Simulation summary

Q: What does r²SCAN give for tetragonal Cr4Ni15Zn [No. 123]?
A: The E_form is -0.01 eV atom⁻¹.

Q: What does r²SCAN give for tetragonal Zr4RuCu [No. 123]?
A: The E_form is -0.28 eV atom⁻¹.

Task: estimate the r²SCAN result for monoclinic Zr2(AsO4)2(SO4) [No. 9].
Answer: E_form -2.22 eV atom⁻¹

Task: estimate the r²SCAN result for orthorhombic TaV2WMo5 [No. 36].
Answer: E_form -0.09 eV atom⁻¹